DFT results

Crystal  Space group  Method  Result
Ag3Pd4Sb  No. 139  r²SCAN  unscreened plasma energy of the conduction electrons 5.45 eV; smallest eigenvalue of the unscreened plasma frequency tensor 4.76 eV; Q_LSP (−ε′/ε″) at 633 nm 0.38; solar energy absorption of an opaque layer 37 %; luminous transmittance of a 10 nm thick film 30 %; width of the hyperbolic region 0.00 eV
C3Nb2Sc2  No. 12  r²SCAN  unscreened plasma energy of the conduction electrons 3.44 eV; smallest eigenvalue of the unscreened plasma frequency tensor 2.51 eV; energy of the lowest-lying plasmon 18.28 eV; solar energy absorption of an opaque layer 52 %; luminous transmittance of a 10 nm thick film 34 %; width of the hyperbolic region 0.00 eV